Simulation summary

DD-r2SCAN + one-dimensional multiphonon theory with HSE06 coupling gives a vacancy of O in HfO2 (Pca21) (on the O site with 4 Hf neighbours at a mean 2.18 Å, net spin 1 μB at charge +1 and 0 μB at charge 0, in a metastable form at charge +1) (remark: other routes probably dominate; depends on where the coupling is taken; such values missed their lab check badly, and real capture can be far faster) a direct NMP electron capture cross section, 300 K, charge state +1 of 1.1e-19 cm².